{"compound": "(110) InPd surface", "space_group": "Pm-3m", "system": "6.9 Å thick film", "method": "GGA-PBEsol", "density of states within about 0.2 eV of the Fermi level [states/eV per atom]": 0.512}
{"compound": "Ir3Nb", "system": "slab cut parallel to the (111) plane, thickness: approx. 9 Å", "method": "WC", "density of states within about 0.2 eV of the Fermi level [states/eV per atom]": 0.804}
{"compound": "PtHfSi2", "space_group": "Pmn21", "method": "AM05", "density of states within about 0.2 eV of the Fermi level [states/eV per atom]": 0.300}
{"compound": "(100) Cu2BaPAs surface", "space_group": "I4mm", "system": "6.1 Å thick film", "method": "WC", "remark": "doubtful", "density of states within about 0.2 eV of the Fermi level [states/eV per atom]": 0.627}